gallium indium nitride GaIn2N3 (Cc) / PBEsol (remark: doubtful: the gap is so narrow that the bands may be crossed or inverted) / calculated E_g 0.08 eV
Cu1 Ge1 Ir1 S4 (Imma) / HSE06 / calculated widest band gap in the vicinity of the Fermi level 1.502 eV / calculated E_LUMO − E_HOMO 1.502 eV
Mg2Si (Fm-3m), Se substituting for Mg, 1 in 16 / HSE06 / calculated E_LUMO − E_HOMO 0.113 eV
hafnium cobalt silicide Hf2CoSi2 (C2/m), (010) surface, 3.8-Å-thick slab / r2SCAN / surface formation energy 2.53 J m-2
calcium lanthanum titanium oxide CaLa3Ti4O12 (Pm), neutral point defect V_O (site 6 of 8), 40-site supercell / r2SCAN / density of states N(E) averaged over approximately E_F ± 0.4 eV 0.408 states/eV per atom
YPdAl5 intermetallic (P4/mmm), neutral point defect H_i, supercell size: 28 atoms, reference: pure elements / PET-OMAD-S (machine-learned potential) / E_form 0.14 eV
niobium telluride NbTe3 (Cmcm), two-dimensional (2D) nanosheet, 1 monolayer / r2SCAN / WF 4.95 eV
Zr3Co2Ga4 (C2/m) / r2SCAN+rVV10 / density of states N(E) averaged over approximately E_F ± 0.2 eV 0.612 states/eV per atom